DFT results

rev-vdW-DF2 run on trigonal GeSiCSn (space group P3m1), at 1 GPa finished: electronic density of states near the Fermi level (within about 0.2 eV) = 0.181 states/eV per atom